According to r²SCAN ΔSCF on r²SCAN+rVV10 geometries, a surface Co atom (bonded to 9 Co, and to Al of the adsorbate; level with the adsorbate-free surface's top heavy atom; one of 3 alike) beside reacted AlEt3 (split into C4H10Al (on Co) and C2H5 (on Co)) on bare Co(0001) surface (coverage 1.19 per nm²) (remark: its lab check passed, but had no case like this; other products may be lower; about the mean of a spin-split line) has a core-level Co 2p3/2 binding-energy shift (relative to the substrate's own line) of -0.05 eV, an initial-state part of the Co 2p3/2 shift (relative to the substrate's own line) of -0.12 eV and a final-state (screening) part of the Co 2p3/2 shift (relative to the substrate's own line) of 0.07 eV.
At the PBEsol ΔSCF on r²SCAN+rVV10 geometries level, a surface Co atom (bonded to 7 Si, and to Al of the adsorbate; 0.6 Å below the adsorbate-free surface's top heavy atom; one of 2 alike) beside reacted AlHMe2 (split into CH3Al (on Co and Si), H (on Co and Si) and CH3 (on Si)) on uncovered (111) face of CoSi2 with a terminal silicon–cobalt–silicon trilayer (coverage 0.91 per nm²) (remark: its lab check passed, but had no case like this; other products may be lower) shows a core-level Co 2p3/2 binding-energy shift (relative to the substrate's own line) of -0.26 eV.